Computed values

CuMg₂AlSe₄ [No. 121]; a search for surface states (r²SCAN) (remark: may differ on a face or cut of like energy); calculated surface electronic gap from a semilocal exchange-correlation functional 1.93 eV
BiMg₂O₄ [No. 227]; a search for surface states (r²SCAN, from the crystal's gap and with no slab) (remark: with no slab calculated); calculated surface electronic gap from a semilocal exchange-correlation functional 0.00 eV
YGaN₂ [No. 26]; a search for surface states (r²SCAN); calculated surface electronic gap from a semilocal exchange-correlation functional 1.56 eV
ScTe₅ [No. 63]; a search for surface states (r²SCAN, from the crystal's gap and with no slab) (remark: with no slab calculated); calculated surface electronic gap from a semilocal exchange-correlation functional 0.00 eV
AgMg2AlTe4 [I-42m]; a search for surface states (r²SCAN+rVV10) (remark: may differ on a face or cut of like energy); calculated surface electronic gap from a semilocal exchange-correlation functional 2.17 eV
calcite-type scandium borate; a search for surface states (r²SCAN); calculated surface electronic gap from a semilocal exchange-correlation functional 4.30 eV
CuGa₂AsTe₂ [No. 119]; a search for surface states (r²SCAN) (remark: a narrow gap among heavy atoms, without spin-orbit coupling); calculated surface electronic gap from a semilocal exchange-correlation functional 0.35 eV
Ga₄SnSb₂Se [No. 121]; a search for surface states (r²SCAN+rVV10) (remark: may differ on a face or cut of like energy; a narrow gap among heavy atoms, without spin-orbit coupling); calculated surface electronic gap from a semilocal exchange-correlation functional 0.35 eV
ThPtSn [F-43m]; a search for surface states (r²SCAN) (remark: may differ on a face or cut of like energy); calculated surface electronic gap from a semilocal exchange-correlation functional 0.16 eV
La₅PtSe₄ [No. 139]; a search for surface states (r²SCAN, from the crystal's gap and with no slab) (remark: with no slab calculated); calculated surface electronic gap from a semilocal exchange-correlation functional 0.00 eV
Ga4AsP3 [P-43m]; a search for surface states (r²SCAN); calculated surface electronic gap from a semilocal exchange-correlation functional 1.25 eV
ZnAu2SnTeS3 [Cm]; a search for surface states (r²SCAN+rVV10, from the crystal's gap and with no slab) (remark: with no slab calculated); calculated surface electronic gap from a semilocal exchange-correlation functional 0.00 eV
ScGaO₃ [No. 185]; a search for surface states (r²SCAN); calculated surface electronic gap from a semilocal exchange-correlation functional 3.65 eV
PbHfS3 [Pnma]; a search for surface states (r²SCAN+rVV10); calculated surface electronic gap from a semilocal exchange-correlation functional 1.58 eV
scheelite zirconium germanate; a search for surface states (r²SCAN); calculated surface electronic gap from a semilocal exchange-correlation functional 4.55 eV
wurtzite cadmium telluride [No. 186]; a search for surface states (r²SCAN+rVV10) (remark: may differ on a face or cut of like energy); calculated surface electronic gap from a semilocal exchange-correlation functional 1.22 eV
ZnBeTe₂ [No. 122]; a search for surface states (r²SCAN) (remark: may differ on a face or cut of like energy); calculated surface electronic gap from a semilocal exchange-correlation functional 2.23 eV
CuZn₂GaS₄ [No. 121]; a search for surface states (r²SCAN) (remark: may differ on a face or cut of like energy); calculated surface electronic gap from a semilocal exchange-correlation functional 1.74 eV
Cu2Al2Te3Se [C2]; a search for surface states (r²SCAN+rVV10) (remark: may differ on a face or cut of like energy); calculated surface electronic gap from a semilocal exchange-correlation functional 1.06 eV
AgAsO3 [P-1]; a search for surface states (r²SCAN+rVV10); calculated surface electronic gap from a semilocal exchange-correlation functional 0.80 eV
AgHg2GaSe4 [I-42m]; a search for surface states (r²SCAN, from the crystal's gap and with no slab) (remark: with no slab calculated); calculated surface electronic gap from a semilocal exchange-correlation functional 0.00 eV
ZrOSe [No. 198]; a search for surface states (r²SCAN) (remark: may differ on a face or cut of like energy); calculated surface electronic gap from a semilocal exchange-correlation functional 2.30 eV